Calculated properties

Formula; Symmetry; Case; Method; Remark; Result
Ba2Cu2In; Immm; on the lattice of Ba2Ag2In; HSE06; -; density of states within about 0.2 eV of the Fermi level 0.622 states/eV per atom
Sc2MnCo2Sn; P-3m1, trigonal; -; PBEsol+SOC; -; "density of states within about 0.2 eV of the Fermi level 0.705 states/eV per atom; largest spin moment on one atom 3.176 μB; largest orbital moment on one atom, in size 0.045 μB"
RhPt5; Cmmm, orthorhombic; -; HSE06; -; "density of states within about 0.2 eV of the Fermi level 1.315 states/eV per atom; shear modulus (Hill average) 20.55 GPa; Young's modulus (Hill average) 60.15 GPa; Poisson's ratio (Hill average) 0.464; longitudinal speed of sound in a polycrystal 3.898 km/s; transverse speed of sound in a polycrystal 1.012 km/s"
Sc2PO; R-3m, rhombohedral; -; optB88-vdW; -; "density of states within about 0.2 eV of the Fermi level 0.372 states/eV per atom; mean Fermi velocity 5.182 10⁵ m/s"
MoIr2Cu; I4/mmm, tetragonal; -; r2SCAN-L; -; "density of states within about 0.2 eV of the Fermi level 0.537 states/eV per atom; mean Fermi velocity 5.068 10⁵ m/s"
YAl; Cmcm, orthorhombic; -; HSE06; doubtful: it relaxed to a cell whose proportions differ from the given one's by over 8%; "density of states within about 0.2 eV of the Fermi level 0.798 states/eV per atom; mean Fermi velocity 3.680 10⁵ m/s"
PtNO2F6; Cmmm, orthorhombic; -; r²SCAN; -; "density of states within about 0.2 eV of the Fermi level 0.518 states/eV per atom; spin polarisation near the Fermi level -93.27 %; largest spin moment on one atom 0.428 μB"
Cu2ZnPbO4; C2/m, monoclinic; on the lattice of Cu2ZnSnO4; r²SCAN; -; density of states within about 0.2 eV of the Fermi level 0.248 states/eV per atom
Y3PdZn2; P-3m1, trigonal; -; OFR2; -; density of states within about 0.2 eV of the Fermi level 0.545 states/eV per atom
In2B3As2Sb3; R3m, rhombohedral; -; SG4; -; density of states within about 0.2 eV of the Fermi level 0.202 states/eV per atom
Y4AsTe3; Cmmm, orthorhombic; -; vdW-DF-C09; -; density of states within about 0.2 eV of the Fermi level 0.413 states/eV per atom
BaRh3Ge2; P6/mmm, hexagonal; -; WC; doubtful: the k-mesh, or the interpolation on it, may be too coarse; density of states within about 0.2 eV of the Fermi level 0.279 states/eV per atom
Ag7In; Fm-3m, cubic; -; PBEsol; -; density of states within about 0.2 eV of the Fermi level 0.206 states/eV per atom
Nb2C; P-3m1, trigonal; -; AM05; -; "density of states within about 0.2 eV of the Fermi level 0.496 states/eV per atom; mean Fermi velocity 2.922 10⁵ m/s"
AuCuZnAl; P4mm, tetragonal; -; PBEsol; -; "density of states within about 0.2 eV of the Fermi level 0.247 states/eV per atom; mean Fermi velocity 9.817 10⁵ m/s; shear modulus (Hill average) 32.39 GPa; Young's modulus (Hill average) 89.92 GPa; elastic constant C11 137.3 GPa; elastic constant C12 125.5 GPa"
ZnAgCu; P3m1, trigonal; -; r2SCAN+D3(BJ); -; "density of states within about 0.2 eV of the Fermi level 0.249 states/eV per atom; mean Fermi velocity 11.71 10⁵ m/s; Drude plasma energy (mean over directions) 8.860 eV; Drude plasma energy (in the basal plane) 8.608 eV; Drude plasma energy (along c) 9.342 eV; resistivity times mean free path, ρλ (mean over directions) 8.254 10⁻¹⁶ Ω m²"
ScPd2Ag; P4/mmm, tetragonal; on the lattice of ScPd2Cu; PBEsol; -; "density of states within about 0.2 eV of the Fermi level 0.225 states/eV per atom; mean Fermi velocity 3.108 10⁵ m/s; Drude plasma energy (mean over directions) 2.594 eV; Drude plasma energy (in the basal plane) 2.687 eV; Drude plasma energy (along c) 2.397 eV; resistivity times mean free path, ρλ (mean over directions) 46.48 10⁻¹⁶ Ω m²"
TiWSi4; F222, orthorhombic; -; LDA; -; density of states within about 0.2 eV of the Fermi level 0.330 states/eV per atom
AgInSn2; P4/mmm, tetragonal; +2.25% shear strain between [100] and [001]; AM05; -; "density of states within about 0.2 eV of the Fermi level 0.388 states/eV per atom; mean Fermi velocity 9.568 10⁵ m/s; energy relative to the unstrained cell -0.079 meV/atom; shear stress 0.025 GPa"
AgSc2Au; Fm-3m, cubic; on the lattice of MgSc2Au; r²SCAN; -; "density of states within about 0.2 eV of the Fermi level 0.693 states/eV per atom; mean Fermi velocity 4.725 10⁵ m/s; Drude plasma energy (mean over directions) 4.680 eV; resistivity times mean free path, ρλ (mean over directions) 11.81 10⁻¹⁶ Ω m²"
RuB; P-6m2, hexagonal; +1.2% biaxial strain in the (11-20) plane; WC; -; "density of states within about 0.2 eV of the Fermi level 0.280 states/eV per atom; mean Fermi velocity 6.505 10⁵ m/s"
Y2PdSi; Amm2; -; WC; doubtful: the cell isn't fully relaxed; "density of states within about 0.2 eV of the Fermi level 1.099 states/eV per atom; mean Fermi velocity 2.277 10⁵ m/s"
NbRuCo2; P4/mmm, tetragonal; +4.5% shear strain between [001] and [110]; PBEsol; -; "density of states within about 0.2 eV of the Fermi level 1.036 states/eV per atom; mean Fermi velocity 3.305 10⁵ m/s; energy relative to the unstrained cell 14.39 meV/atom; shear stress 8.265 GPa"
Sc6Sn2O; P-3m1, trigonal; -; r2SCAN+rVV10; -; density of states within about 0.2 eV of the Fermi level 1.128 states/eV per atom